Simulation summary

tetragonal CoIrSc$_{2}$ (I4$_{1}$/amd) by PET-OMat-S (machine-learned potential) -> bulk modulus 136 GPa
tetragonal SnAg$_{6}$SO$_{8}$ (I4$_{1}$/amd), (110) in-plane biaxial strain of -1% by PBEsol -> atomic volume 14.0 Å3/atom
rhombohedral Al$_{2}$B$_{3}$P$_{4}$As (R3m), (0001) in-plane biaxial strain of -1% by PBEsol -> atomic volume 15.1 Å3/atom
rhombohedral HfMg$_{2}$GeO$_{6}$ (R3), uniaxially strained by +3.6% along [0001] by WC -> hole eff. mass (directional harmonic avg.) 1.498 mₑ
tetragonal NdOI (P4/nmm) by HSE06+D3(BJ) -> calculated E$_{gap}$ 3.79 eV
Chevrel-phase Mo$_{3}$S$_{4}$, at 3 GPa by HSE06 -> calculated E$_{gap}$ 0.00 eV [measured: Mo3S4 (Mo6PbS8 type, R-3) at ambient pressure: band gap = 0 eV (a metal, no gap)]
Ti2V4MoWGe4 (Cm) by r²SCAN+SOC -> density of states N(E) averaged over approximately E$_{F}$ ± 0.4 eV 0.637 states/eV per atom
trigonal AuYTe$_{2}$ (P$\bar{3}$m1) by AM05 (remark: without LO-TO splitting) -> highest optical phonon frequency at Γ 172 cm⁻¹
Pd5PtSn8 (P2/m) by r²SCAN -> atomic volume 21.2 Å3/atom
tetragonal Au$_{12}$MoCr$_{2}$ (I4/m) by r²SCAN (remark: doubtful) -> atomic volume 17.2 Å3/atom
MoNi5 (Cmmm) by r²SCAN -> density of states N(E) averaged over approximately E$_{F}$ ± 0.2 eV 0.854 states/eV per atom
monoclinic ordered Ba$_{0.5}$Sr$_{0.5}$AsO$_{3}$ (Cm) by HSE06 -> calculated direct band gap 2.941 eV, median photon energy of the optical transitions 9.030 eV
β-Sn, uniaxially strained by +2.4% along [001] by PBEsol (remark: doubtful) -> elastic strain energy 3.040 meV per atom
inverse Heusler CoFe$_{2}$Ge, uniaxially strained by +1% along [001] by r²SCAN -> density of states N(E) averaged over approximately E$_{F}$ ± 0.2 eV 0.671 states/eV per atom, average Fermi velocity 3.647 10⁵ m/s, spin polarization around the Fermi energy -38.94 %, maximum local spin moment 2.816 Bohr magnetons, uniaxial stress (tension positive) 1.133 GPa
tetragonal GaFe$_{4}$Ti$_{3}$ (P4/mmm), (001) in-plane biaxial strain of +3% by TM -> elastic strain energy 27.29 meV per atom, mean in-plane normal stress in the tension-positive convention 11.88 GPa
C18H10Cl2N2O4 (P21/c), at 1.5 GPa by r²SCAN+D3(BJ) -> lowest zone-center optical phonon frequency (negative if imaginary) 47.80 cm⁻¹